Formula, Symmetry, System, Theory, Remark, Result
RuAl, Pm-3m, Ir incorporated on the Ru sublattice, RPBE, not checked against measurements, "defect formation energy relative to the lowest-energy Ir site at the Ru-rich limit where a native defect becomes spontaneous 0.00 eV; defect formation energy relative to the lowest-energy Ir site at the Al-rich limit where a native defect becomes spontaneous 0.00 eV; E_f − E_f,min for Ir sites at mid-range chemical potentials 0.00 eV"
MoSi2, I4/mmm, Ir incorporated on the Si sublattice, RPBE, not checked against measurements, "defect formation energy relative to the lowest-energy Ir site at the Mo-rich limit where a native defect becomes spontaneous 0.00 eV; defect formation energy relative to the lowest-energy Ir site at the Si-rich limit where a native defect becomes spontaneous 6.29 eV; E_f − E_f,min for Ir sites at mid-range chemical potentials 2.27 eV"
CuAl2, I4/mcm, Ir incorporated on the Al sublattice, PBEsol, not checked against measurements, "defect formation energy relative to the lowest-energy Ir site at the Cu-rich limit where a native defect becomes spontaneous 0.72 eV; defect formation energy relative to the lowest-energy Ir site at the Al-rich limit where a native defect becomes spontaneous 2.05 eV; E_f − E_f,min for Ir sites at mid-range chemical potentials 1.39 eV"
Al3Sc, Pm-3m, iridium displaced off-center from the scandium lattice site, PBEsol, not checked against measurements, "defect formation energy relative to the lowest-energy Ir site at the Al-rich limit where a native defect becomes spontaneous 0.03 eV; defect formation energy relative to the lowest-energy Ir site at the Sc-rich limit where a native defect becomes spontaneous 3.41 eV; E_f − E_f,min for Ir sites at mid-range chemical potentials 1.72 eV"